1. tetragonal Ti2TcSi2 (P4/mbm, No. 127), (201)-oriented surface: r²SCAN WF 4.6 eV
2. 2H-TaSe2 (P63/mmc, No. 194), scheme: MBD-FI, parts: layers: the tool for HSE06 with many-body dispersion HSE06 exfoliation energy without dispersion correction -2.9 meV/Å²
3. GaAl6Sb7 (P63): r2SCAN+rVV10 formation energy from the elements -0.2 eV per atom
4. rhombohedral TlMg13Te7Se7 (R3, No. 146), (10-11)-oriented surface: r²SCAN (remark: may be polar) surface energy per unit area 0.4 J/m2
5. hexagonal NiPt2PbSb2 (P63/mmc, No. 194): r²SCAN shear modulus 38 GPa, modulus of elasticity in tension 103 GPa
6. CaPd2Ga2 (I4/mmm): RPA on RPBE's orbitals, for r2SCAN's lowest face RPA surface energy 1.16 J/m2
7. cubic LuMn26Co27 (Pm-3m, No. 221): r²SCAN density ρ 8.31 g/cc, energy relative to the most stable decomposition products 103 meV per atom, atomisation energy per atom 4.09 eV per atom, density of states at the Fermi energy 0.77 per eV per atom
8. hexagonal RhBO3 (P-62c, No. 190): r²SCAN theoretical band gap 1.4 eV
9. trigonal Hf6ON2 (P-31m, No. 162), (0001)-oriented surface: r²SCAN surface energy per unit area 2.1 J/m2
10. triclinic La12AgIr5O36 (P-1, No. 2): r²SCAN theoretical band gap 0.0 eV
11. Hf5Ge4 (Pnma): r²SCAN shear modulus 80 GPa, modulus of elasticity in tension 200 GPa
12. hexagonal Ti2Mo2ZnC3 (P63/mmc, No. 194): r²SCAN density ρ 6.99 g/cc, atomisation energy per atom 6.18 eV per atom, density of states at the Fermi energy 0.295 per eV per atom
13. RhOsSbTeS2 (P21): r2SCAN+rVV10 bulk modulus B0 149 GPa
14. trigonal HgSi2O4 (P3m1, No. 156), (10-13)-oriented surface: r²SCAN (remark: perhaps lowered by a distortion) surface energy per unit area 1.0 J/m2
15. filled skutterudite PrFe4As12: r²SCAN mean atomic volume 17 A^3/atom
16. BaPdSi (P213), (410) surface: r²SCAN surface energy per unit area 1.0 J/m2